Computed values

When SrPbBrCl3 (Pmm2) is calculated with LDA (VWN) (remark: doubtful: it includes the strain energy of another functional's geometry), the excess enthalpy over a mechanical mixture of P4/mmm SrPbCl4 and P4/mmm SrPbBr4 is 9.606 meV atom⁻¹.